Calculated properties

Formula & Symmetry & Case & Functional & Remark & Result \\
\hline
Pd3AsSe & C2/m & (001) surface, 6.4 Å film & r²SCAN & - & work function Φ 4.98 eV \\
YRu4Sn6(001) surface & I-42m & 14.7 Å film & HSE06 & doubtful: it includes the strain energy of another functional's geometry & surface energy per unit area 1.60 J/m2 \\
IrSn & P-3m1 & point defect Mg_Sn, 1 in 18 & r²SCAN & - & cell length a 3.981 Å; c-axis length 5.642 Å; average of the 6 shortest interatomic distances from the doping site 2.752 Å; change in average atomic volume -0.297 % \\
K4GaBr5 & I4 & - & PBEsol & - & calculated widest band gap in the vicinity of the Fermi level 3.255 eV; calculated highest occupied to lowest unoccupied eigenvalue gap 3.255 eV \\
Mg2PtH4 & Fmmm & - & HSE06 & - & electronic density of states near the Fermi level (within about 0.4 eV) 0.074 states/eV per atom \\
LaYTl2S4 & P2/m & point defect Tl_La[0], 32-atom cell, from the pure elements & LDA & doubtful: it includes the strain energy of another functional's geometry & formation energy E_f 5.69 eV \\
MgFeRhPt & F-43m & point defect Rh_Mg[0], 32-atom cell & PBEsol & - & mean outward NN displacement Δr around the defect 0.044 Å; maximum host-atom displacement Δr_max 0.080 Å \\
LaYAgAl & P4mm & - & LDA & - & electronic density of states near the Fermi level (within about 0.4 eV) 0.738 states/eV per atom \\
Ga2SSeTe(010) surface & Cm & 7.8 Å film & HSE06 & - & calculated bandgap energy 2.69 eV \\
InCu3Au4Sn4 & C2/m & - & PBEsol & - & lowest ω_opt(Γ) (< 0 if imaginary) 20.90 cm^-1 \\
Ti8AlC4 & C2/m & neutral C interstitial, 26-atom cell, from the pure elements & PBEsol & doubtful: it relaxed to a cell whose proportions differ from the given one's by over 8% & formation energy E_f -0.71 eV \\
cubic double perovskite Sr2AlTaO6 & - & point defect Pt_Ta, 1 in 4 & r²SCAN & - & net magnetic moment of the simulation cell (spin only) 0.999 μ_B; highest spin moment of any atom 0.355 μ_B \\
ZrNbW4 & F-43m & point defect Sc_Zr, 1 in 4 & PET-MAD-S 1.6 (machine-learned potential) & - & substitutional energy 0.29 eV \\
HfZrVS6 & Cm & - & r2SCAN+D3(BJ) & - & cell volume per atom 21.1 Å³ per atom \\
Sc4SbS3 & P63/mmc & Pb substituting for Sb, 1 in 6 & HSE06 & - & electronic density of states near the Fermi level (within about 0.4 eV) 0.429 states/eV per atom \\
orthorhombic KCNS(010) surface & - & 9.9 Å film & HSE06@PBE & - & calculated bandgap energy 5.31 eV \\
Co5Pd3 & Amm2 & - & r²SCAN & - & net spin moment 1.36 Bohr magnetons per atom \\
LaY4Se5 & R-3m & point defect V_Se[0] (site 3 of 3), 30-atom cell & r²SCAN & - & electronic density of states near the Fermi level (within about 0.4 eV) 0.515 states/eV per atom \\
Hf2Nb3C2N3(100) surface & C2/m & 18.4 Å film & r²SCAN & - & calculated bandgap energy 0.00 eV \\
Ba2GeO2Te2 & P21/m & neutral Ge interstitial, 28-atom cell, from the pure elements & r²SCAN & - & formation energy E_f 2.82 eV \\
AgHg2InS4(010) surface & Cm & 10.3 Å film & PET-MAD-S 1.6+D3(BJ) (machine-learned potential) & - & surface energy per unit area 0.37 J/m2 \\
Fe3Pb2Ge & P-6m2 & - & PET-OMat-S (machine-learned potential) & - & enthalpy of formation 0.22 eV/atom \\
Co7Rh & Imm2 & - & r²SCAN & - & net spin moment 1.68 Bohr magnetons per atom \\
SnTe3(110) surface & P4/nmm & 9.3 Å film & HSE06 & doubtful: it includes the strain energy of another functional's geometry & surface energy per unit area 0.15 J/m2 \\